Calculated properties

crystal & space group & system & functional & remark & ν_res for phonon scattering [THz] \\
\hline
wurtzite aluminum nitride & #186 & B in an interstitial position (B_i), in the q = +3 charge state & HSE06 (partly with r2SCAN force constants) + T-matrix & not checked against measurements; the defect's scattering is probably a little low; a weak resonance can come from the cell's size; from a small supercell, whose images affect the defect strongly & 5.0 \\
zincblende gallium(III) arsenide & #216 & Cd dopant on a Ga site (Cd_Ga), in the q = -1 charge state & PBEsol (partly with r2SCAN force constants) + T-matrix & not checked against measurements; the defect's scattering is probably a little low; a weak resonance can come from the cell's size & 1.5 \\
diamond-cubic germanium & #227 & Au in an interstitial position (Au_i), in the q = +1 charge state & r2SCAN + T-matrix & not checked against measurements; rough, as an atom is too loosely held to be harmonic & 1.0 \\
4H-silicon carbide & #186 & Y dopant on a C site (Y_C), 4H polytype, Y displaced from the quasi-cubic C site into a vacancy-interstitial-like configuration, q = +3 & r2SCAN + T-matrix & not checked against measurements; the defect's scattering is probably a little low; a weak resonance can come from the cell's size & 3.8 \\
diamond cubic Si & Fd-3m & Li on Si's site, charge -1, 2 unpaired electrons & HSE06 (partly with r2SCAN force constants) + T-matrix & not checked against measurements; leaves out scattering by the defect's spin or reorientation; rough, as its electronic state depends on the k-points; rough, as an atom is too loosely held to be harmonic & 0.94 \\
zinc-blende AlAs & F-43m & P on As's site, neutral & HSE06 (partly with r2SCAN force constants) + T-matrix & not checked against measurements & 4.5 \\
zincblende aluminium phosphide & #216 & As dopant on an Al site (As_Al), neutral charge state & r2SCAN + T-matrix & not checked against measurements & 2.5 \\
rhombohedral indium gallium zinc oxide (ZnInGaO4) & #160 & Nb dopant on an In site (Nb_In), ordered approximant, net defect charge +2 e & r2SCAN + T-matrix & not checked against measurements; the defect's scattering is probably a little low; a weak resonance can come from the cell's size; the change in the bonds probably reaches beyond the atoms calculated; the real, disordered material conducts heat much less well & 2.0 \\
ZB indium(III) arsenide & - & Si in an interstitial position (Si_i), in the q = +2 charge state & HSE06 (partly with r2SCAN force constants) + T-matrix & not checked against measurements; the defect's scattering is probably a little low; a weak resonance can come from the cell's size & 2.8 \\
cubic boron nitride & - & Mg dopant on a B site (Mg_B), q = +1, 2 unpaired spins & HSE06 (partly with r2SCAN force constants) + T-matrix & not checked against measurements; the defect's scattering is probably a little low; a weak resonance can come from the cell's size; leaves out scattering by the defect's spin or reorientation; rough, as its spin state depends on the k-points & 8.1 \\
C & Fd-3m & Li on C's site, charge +1, 2 unpaired electrons, Li relaxed off the site & HSE06 (partly with r2SCAN force constants) + T-matrix & not checked against measurements; leaves out scattering by the defect's spin or reorientation; from a small supercell, whose images affect the defect strongly; rough, as a distortion around the defect is nearly unstable & 6.4 \\
β-silicon nitride & #176 & Sn dopant on a Si site (Sn_Si), net charge -2, off-centre Sn in the optimised geometry, akin to an interstitial with an adjacent vacancy & HSE06 (partly with r2SCAN force constants) + T-matrix & not checked against measurements; the defect's scattering is probably a little low; a weak resonance can come from the cell's size; this method makes the pure crystal's conductivity far too high & 3.2 \\
cubic aluminum antimonide (AlSb) & #216 & Si dopant on a Sb site (Si_Sb), in the q = -1 charge state & r2SCAN + T-matrix & not checked against measurements; the defect's scattering is probably a little low; a weak resonance can come from the cell's size & 3.1 \\
wurtzite gallium(III) nitride & - & Pb dopant on a Ga site (Pb_Ga), in the q = +1 charge state & HSE06 (partly with r2SCAN force constants) + T-matrix & not checked against measurements; the defect's scattering is probably a little low; a weak resonance can come from the cell's size; from a small supercell, whose images affect the defect strongly & 2.8 \\
zinc-blende GaP & F-43m & Sb on P's site, neutral & PBEsol (partly with r2SCAN force constants) + T-matrix & not checked against measurements & 2.0 \\
wurtzite beryllia & - & Cr dopant on a Be site (Cr_Be), q = -1, 5 unpaired spins & PBEsol (partly with r2SCAN force constants) + T-matrix & not checked against measurements; the defect's scattering is probably a little low; a weak resonance can come from the cell's size; leaves out scattering by the defect's spin or reorientation & 3.9 \\